Calculated properties

Within HSE06, tetragonal CuTiZr2 (space group P4/mmm) is found to have an electronic density of states near the Fermi level (within about 0.2 eV) of 0.546 states/eV per atom and an average electron speed at the Fermi level of 3.420 10⁵ m/s.
tetragonal AgCrHf (space group P4/nmm) was studied in mBEEF, where its electronic density of states near the Fermi level (within about 0.2 eV) equals 0.568 states/eV per atom.